Calculated properties

At the r²SCAN level, Co substituting for Pt in HfPtNi4 (F-43m) (1 in 4) (remark: doubtful: the cells may be in different spin or electronic states, so their differences needn't come from the stated change) shows a density of states within about 0.4 eV of the Fermi energy of 0.822 states/eV per atom.
At the GGA-PBEsol level, the (110) Ru₂Co₂CuAl₅ surface (P4/mmm) (6.3 Å thick film) shows a work function Φ of 4.87 eV.
According to HSE06, a neutral Ga interstitial in La8AgGa2 (P-1) (33-atom cell) (remark: doubtful: the average over energy may be far from the value at the Fermi level itself, and can even change the other way) has a density of states within about 0.4 eV of the Fermi energy of 0.780 states/eV per atom.
According to MACE-MPA-0 (machine-learned potential), a neutral missing nickel atom (V_Ni) in SrMnNiGe₂ (I-4m2) (25-atom supercell, elemental reference states) has a defect formation enthalpy ΔHf of 1.27 eV.
At the PBEsol+DMFT level, a substitutional gallium impurity at the ruthenium site (Ga_Ru) in BaLaNiRuO₆ (I-4) (sublattice concentration 1/4) shows a largest screened d-shell local moment in the paramagnetic phase of 2.402 Bohr magnetons and a largest instantaneous d-shell magnetic moment of 2.711 Bohr magnetons.
According to r²SCAN, the (100) Fe₄Pd₄Ni₅ surface (I4/m) (4.7 Å thick film) has a work function Φ of 4.50 eV.
At the SOGGA11 level, ScAgSnS₄ (Imma) shows a hole effective mass mh* harmonically averaged over directions of 0.585 m0.
According to r²SCAN, CsRbF₄ (Cmmm) has a bulk modulus K of 22 GPa.
At the r²SCAN level, TaMoRuCo5 (Amm2) shows a cell parameter a of 4.129 Å, a unit-cell parameter b of 5.164 Å, a unit-cell edge length c of 8.960 Å, a mass per unit volume of 11.69 g/cm3, an average distance from each atom to its closest neighbor of 2.485 Å and an average distance between Co and its 12 nearest neighbours of 2.558 Å.
At the LDA level, MnAl11Au (Cm) shows a density of states within about 0.4 eV of the Fermi energy of 0.435 states/eV per atom.
At the r²SCAN level, K substituting for Ba (site 2 of 2) in BaSb (P-62m) (1 in 18) shows a computed widest gap in the density of states around EF of 0.482 eV and a computed energy gap between occupied and unoccupied states of 0.000 eV.
At the HSE06 level, Ga₅N₂P₃ (Imm2) shows a cell volume per atom of 16.3 Å³/atom.
According to HSE06, magnesium selenate (I-4) has a cell parameter a of 5.429 Å and a unit-cell edge length c of 7.839 Å.
According to SCAN+rVV10, a (010) film of CaPb2Te3 (about 10 Å thick, with Zn for the outermost Ca) (remark: doubtful: the gap is so narrow that the bands may be crossed or inverted) has a computed energy band gap of 0.14 eV.
At the GGA-PBEsol level, Sn substituting for As (site 4 of 4) in In3Al2PAs4 (Imm2) (1 in 20) (remark: doubtful) shows a net spin magnetic moment per cell of 0.249 Bohr magnetons and a maximum local spin moment of 0.036 Bohr magnetons.
According to HSE06, Ti₅Sb₃ (P6₃/mcm) has a density of states within about 0.4 eV of the Fermi energy of 0.464 states/eV per atom, a spin polarization near the Fermi level of 9.07 % and a maximum local spin moment of 0.653 Bohr magnetons.